Calculated properties

CdTe (cadmium telluride), V$_{Te}$–As$_{Te}$ pair, charge +1, atom: Te with 4 Cd at 2.76 to 2.88 Å, 4.7 Å from the defect; r2SCAN ΔSCF (remark: such values missed their lab check, which had only other elements); ΔE$_{B}$(Te 3d) relative to the perfect crystal: 0.42 eV; initial-state component of the tellurium 3d XPS chemical shift, referenced to the defect-free host: 0.42 eV; screening contribution to the Te 3d binding-energy shift with respect to the pristine crystal: 0.00 eV